Calculated properties

crystal; symmetry; case; functional; remark; result
C; Fd-3m; W on C's site, net spin 2 μB at charge 0 and 1 μB at charge -1; hybrid DFT (HSE06); -; "acceptor ionization energy (0/1-) 4.28 eV; acceptor level (0/1-) below E_c 1.02 eV"
m-zirconia; -; point defect Ni_Zr, M_tot = 2 μ_B at q = +2, M_tot = 1 μ_B at q = +1, metastable state at q = +1; DD-r2SCAN; "the same atoms are lower as another defect; the host itself traps this carrier about as well"; "double donor level (2+/1+) above E_v 0.84 eV; double donor level (2+/1+) below E_c 5.17 eV"
Al7BN8; Cm; Ba on Al's site, an ordered alloy, on the 4b site with 4 N neighbours at a mean 1.90 Å; DD-RSH-CAM; "a lower state may be missing; this method missed its lab check"; "acceptor ionization energy (0/1-) 2.10 eV; acceptor level (0/1-) below E_c 3.79 eV"
α-alumina; R-3c; point defect As_O, M_tot = 0 μ_B at q = +3, M_tot = 1 μ_B at q = +2, metastable state at q = +3; HISS; "it has rearranged away from the named sites; one charge is never the lowest (negative U); this method missed its lab check"; "triple donor level (3+/2+) above E_v 3.63 eV; triple donor level (3+/2+) below E_c 5.82 eV"